Computed values

amorphous InGaZnO4, O atom (bonded to 1 In, 1 Ga and 1 Zn; 3.22 Å from the defect) at an O vacancy (charge +2; the missing O was bonded to 1 In, 1 Ga and 1 Zn; nearest metals In at 2.2 Å, Ga at 2.4 Å, Zn at 2.7 Å, Zn at 2.8 Å and In at 3.2 Å) by r2SCAN (remark: such values missed their lab check; a learned potential made the glass; the sign means little, as η is near 1) -> nuclear quadrupole coupling constant C_Q of ¹⁷O 5.92 MHz, electric field gradient asymmetry parameter 0.92